r2SCAN with semicore states gives an O atom (bonded to 3 Ga at 1.82 to 1.91 Å) in a-GaZnO (Ga:Zn = 2:1) (sample 7, generated by quenching, no defect introduced) (remark: such values missed their lab check; a learned potential made the glass) a ¹⁷O quadrupole coupling constant (C_Q) of 6.08 MHz. HSE06 on r2SCAN geometries gives an O atom (bonded to 2 In, 1 Ga and 1 Zn; 2.77 Å from the defect) at an O vacancy with one H 3.7 Å away (charge -1; as H on metal; the missing O was bonded to 1 In, 1 Ga and 2 Zn; the metals nearest to the vacant site are Zn at 1.6 Å, In at 2.0 Å, In at 2.2 Å, Zn at 2.3 Å and Ga at 3.0 Å) in a-In–Ga–Zn–O with cation ratio In:Ga:Zn = 4:2:3 (remark: such values missed their lab check; a learned potential made the glass; it may ionize in a larger cell; metals trap two of the electrons, and in HSE06 such forms are almost never as stable as charge +1) a ¹⁷O quadrupole coupling constant (C_Q) of 2.06 MHz. LAK on r2SCAN geometries gives an O atom (neighbours In at 2.11 Å (which has 5 O), In at 2.23 Å (5 O), In at 2.30 Å (6 O), In at 2.31 Å (6 O); 2.41 Å from the defect) at interstitial H (charge -1; as H on metal; nearest metals In at 1.9 Å, In at 2.0 Å, In at 2.8 Å, Zn at 3.0 Å and In at 3.2 Å) in a-InZnO (In:Zn = 5:1) (remark: such values missed their lab check; a learned potential made the glass; usually not the lowest form at this charge; includes a lasting rearrangement of the glass) a ¹⁷O quadrupole coupling constant (C_Q) of -4.06 MHz and an EFG tensor asymmetry of 0.44. LAK on r2SCAN geometries gives an O atom (bonded to 3 Ga; 3.24 Å from the defect) at interstitial H (charge -1; as H on metal; nearest metals Ga at 1.5 Å, Ga at 2.7 Å, Ga at 2.8 Å, Ga at 3.2 Å and Zn at 3.4 Å) in a-GaZnO (Ga:Zn = 5:1) (remark: such values missed their lab check; a learned potential made the glass; usually not the lowest form at this charge) a ¹⁷O quadrupole coupling constant (C_Q) of 5.58 MHz.